Simulation summary

Q: What does PBE give for Li4Cl3Br in Cmmm (-3% uniaxial strain along [100])?
A: The longest center-to-vertex distance in the Cl coordination polyhedron is 2.650 Å and the strain averaged over the two transverse directions is 0.727 %.